{"compound": "tetragonal Al₅AuTe₈", "space_group": "P4̄2m, tetragonal", "method": "r2SCAN+rVV10 and r2SCAN", "mean energy of the longitudinal polar phonons [meV]": 28}
{"compound": "trigonal GaBiTeO₆", "space_group": "P3̄1c, trigonal", "method": "DFT (r2SCAN)", "mean energy of the longitudinal polar phonons [meV]": 56}
{"compound": "hexagonal ordered Ga₀.₅Al₀.₅Te", "space_group": "P6̄m2, hexagonal", "method": "r2SCAN+rVV10 and r2SCAN", "mean energy of the longitudinal polar phonons [meV]": 29}
{"compound": "tetragonal Bi₂Ca₄Te", "space_group": "I4̄2d, tetragonal", "method": "r2SCAN+rVV10 and r2SCAN", "mean energy of the longitudinal polar phonons [meV]": 22}